Simulation summary

aqueous [FeF5(H2O)]²⁻, octahedral, sextet
functional: ωB97M-V/SMD//B3LYP-D4 with no outer waters
energy of the highest occupied molecular orbital: -10.245 eV
lowest virtual orbital energy εL (possibly a diffuse state): 0.375 eV
ΔG_solv (implicit solvent): -927.0 kJ mol⁻¹
total dipole moment (COM origin): 7.47 D

[Ru(C3H2O4)(OH)(H2O)3] in aqueous solution, octahedral, doublet, ligand bound by 2 carboxyl O; ligand, in any protonation state: malonate
functional: ωB97M-V/SMD//B3LYP-D4 with no outer waters
energy of the highest occupied molecular orbital: -8.805 eV
lowest virtual orbital energy εL (possibly a diffuse state): -0.303 eV
ΔG_solv (implicit solvent): -299.9 kJ mol⁻¹
total dipole moment: 24.15 D